Simulation summary

1. InZrN2 (R-3m): GGA-PBE mean atomic volume 13.8 A^3/atom
2. HgZn2S3 (Imm2): r²SCAN ε_inf 6.38
3. ZrSnSe4 (Cmc21): HSE06 computed direct band gap 1.08 eV
4. LaScGe (I4/mmm): r²SCAN+rVV10 current spin polarization P (majority minus minority) 53 %, root-mean-square Fermi speed ⟨v_F²⟩^(1/2) 2.94 10⁵ m/s, smallest principal value of the plasma frequency tensor 1.40 eV, ρλ product 34.4 10⁻¹⁶ Ω m², (ρλ)_min (best transport axis) 27.0 10⁻¹⁶ Ω m², resistivity times electron mean free path along the axis where the product is largest 75.9 10⁻¹⁶ Ω m²
5. Tl2PbBi2O6 (P-3): HSE06 computed direct band gap 2.47 eV
6. LiBe2F5 (Ccc2): r²SCAN+rVV10 E_f -3.40 eV per atom
7. ZnAlAsSe (R3m): HSE06 E_f -0.74 eV per atom
8. PtSbSe (P213): r²SCAN with spin-orbit coupling average spin splitting at the Fermi level (r2SCAN) 40 meV
9. BaHgSe2 (Cmc21): r²SCAN computed Kane parameter E_p for the transition across the lowest direct bandgap 1.83 eV, computed blueshift of the optical absorption onset from the electronic band gap 0.03 eV
10. Ca2GeAsCl5 (P3m1): r²SCAN+rVV10 DOS effective mass of electrons m_de 0.36 m_0, lightest principal electron mass 0.10 m_0, energy of the next band above the CBM at the same k-point, relative to the CBM 2.83 eV, DOS effective mass m_d* for holes 1.53 m_0, minimum eigenvalue of the hole effective-mass tensor 0.42 m_0, vertical energy spacing from the valence band edge to the next band below 0.00 eV
11. K2Al2Sb2O7 (P-3m1): a calculation of effective masses (r²SCAN on HSE06's structure, without spin-orbit coupling) average effective mass of holes 3.39 m_0, DOS effective mass of electrons m_de 1.16 m_0, lightest principal electron mass 0.61 m_0, heaviest principal electron mass 1.18 m_0, energy of the next band above the CBM at the same k-point, relative to the CBM 1.62 eV, DOS effective mass m_d* for holes 8.04 m_0
12. SrPd2Be2 (I4/mmm), wavelength: 633, thickness: 10: GGA-PBEsol chroma C* 16, flat-surface absorptance averaged over the solar spectrum 32 %, visible light transmittance of a film 10 nm thick 39 %, photon-energy span of the hyperbolic band 0.00 eV, polarised reflectance contrast ΔR at 633 nm 2 points